Computed values

Zn<sub>3</sub>InScO<sub>6</sub> (No. 160) was studied in GGA-PBE, where its electron effective mass m* equals 0.22 m0.
c-boron monophosphide was studied in PW91, where its electron effective mass m* equals 0.31 m0. Experimentally, BP (F-43m) has an electron mass of 0.67 m_e (zincblende, 300 K).
Within GGA-PBEsol, ScAl3N4 (P3m1) (at 8 GPa) is found to have an electron effective mass m* of 0.88 m0.
rock-salt SrSe (Fm-3m) (+3% biaxial strain in the (001) plane, other dimensions held) was studied in GGA-PBEsol (remark: doubtful), where its electron effective mass m* equals 0.40 m0.
ZnCdSSe (R3m) was studied in LDA, where its electron effective mass m* equals 0.10 m0.
Within MS2, Zr<sub>3</sub>Si<sub>5</sub>C<sub>8</sub> (No. 81) (+0.5% equibiaxial strain in (100)) is found to have an electron effective mass m* of 0.51 m0.
Mo3WS8 (Imm2) was studied in r2SCAN+D3(BJ) (remark: doubtful), where its electron effective mass m* equals 0.62 m0.
NiAs-type magnesium telluride (+2% equibiaxial strain in (10-10)) was studied in revPBE, where its electron effective mass m* equals 0.29 m0.
Within r2SCAN+D3(BJ), Al<sub>8</sub>Te<sub>2</sub>Se<sub>3</sub>S<sub>3</sub> (No. 8) (-1.5% equibiaxial strain in (100)) is found to have an electron effective mass m* of 0.49 m0.
Within GGA-PBEsol, Sr<sub>2</sub>TiSnO<sub>6</sub> (No. 123) (external pressure of 8 GPa) (remark: doubtful) is found to have an electron effective mass m* of 0.61 m0.
Within r²SCAN, GaVC2 (Cm) (biaxial ε∥ = +4.5%, (001) plane) (remark: doubtful: the gap is so narrow that the bands may be inverted) is found to have an electron effective mass m* of 1.65 m0.
K2SnGeCl6 (Pm) (-0.75% biaxial strain in the (100) plane) was studied in LAK, where its electron effective mass m* equals 1.96 m0.
BaSnTi<sub>2</sub>O<sub>6</sub> (No. 99) was studied in WC, where its electron effective mass m* equals 0.85 m0.
Within GGA-PBEsol, Ca4HfO6 (R-3c) (remark: doubtful) is found to have an electron effective mass m* of 1.37 m0.
rutile tin(IV) oxide was studied in GGA-PBE, where its electron effective mass m* equals 0.16 m0. When SnO2 (P42/mnm) is measured, the electron mass is 0.3 m_e (density-of-states).
Within r2SCAN+rVV10, MgSn<sub>5</sub>O<sub>6</sub> (No. 99) ((001) plane strained biaxially by +1.5%, remaining dimensions unchanged) is found to have an electron effective mass m* of 0.39 m0.